DFT results

Formula & System & Method & Remark & Relative energy with respect to AbbA BccB stacking [meV per unit cell] \\
\hline
R-type InSe bilayer shifted halfway from AbbA BccB to AbbA CaaC stacking & in-plane lattice strained -4% along both axes, site letters run upward, cations lowercase and anions uppercase & HSE06-D3(BJ) on r2SCAN+rVV10 geometries & not checked against measurements; sensitive to the layer spacing, which this method didn't relax & 23.02 \\